[r2SCAN meta-GGA] K₃ErSi₃O₈(OH)₂ [Pnma, orthorhombic] (remark: 4f levels left out): E_above_hull = 0.0 meV atom⁻¹, theoretical density = 3.41 g/cc
[r²SCAN+rVV10] Ba₃AgUS₆ [R-3c, rhombohedral]: 4d orbital population per Ag atom (occupied states) = 9.9, centroid of the occupied Ag 4d PDOS (E_VBM = 0) = -2.83 eV, 5p orbital population per Ba atom (occupied states) = 6.0, centroid of the occupied Ba 5p PDOS (E_VBM = 0) = -12.34 eV, 6d orbital population per U atom (occupied states) = 2.8, 5f orbital population per U atom (occupied states) = 2.9